First-principles data

## clean (001) surface of germanium with 2×1 periodicity, reaction SiH3Cl(g) → SiH2Cl* + H* (dissociative adsorption; SiH2Cl goes to the Sn atom and H to the Ge atom) at neighbouring atoms of two dimers in one row (bare Ge and bare Sn), surface cell area 2.56 nm²
r2SCAN+rVV10 results
length of the new Si-Sn bond in the product: 2.57 Å
length of the new H-Ge bond in the product: 1.54 Å